CaVC2O6 in R-3 (absolute temperature 300 K) was studied in r2SCAN+U, where its lattice contribution to the thermal conductivity equals 7.3 W/(m K), its lattice thermal conductivity κ_pure of isotopically pure material equals 7.4 W/(m K), its lattice thermal conductivity at a grain size of 100 nm equals 5.4 W/(m K), its phononic thermal diffusivity equals 3.1 mm²/s, its constant-volume heat capacity equals 2.35 MJ/(m³ K) and its heat-capacity-weighted mean anharmonic linewidth relative to frequency (%) equals 1.6.

Within r2SCAN+SOC, hole carriers in CdAg2GeTeSe3 in Cm (remark: The undoped crystal's own electrons and holes change the coefficient by 10 μV/K or more up to 10¹⁸ per cm³ at 300 K, up to 10¹⁹ at 600 K and up to 10²⁰ at 900 K, and the second set's often at heavier doping and lower temperature too. Those values, of which some even have their sign reversed, hang on the gap, and on giving electrons and holes the same relaxation time. r2SCAN usually makes a gap too narrow. HSE06 gives these bands a gap of 0.65 eV) is found to have a Seebeck coefficient at 900 K and a carrier concentration of 1e+18 cm⁻³ of -74 uV/K, a Seebeck coefficient at 900 K and a carrier concentration of 1e+19 cm⁻³ of 18 uV/K, a Seebeck coefficient at 900 K and a carrier concentration of 1e+20 cm⁻³ of 270 uV/K and a Seebeck coefficient at 900 K and a carrier concentration of 1e+21 cm⁻³ of 132 uV/K.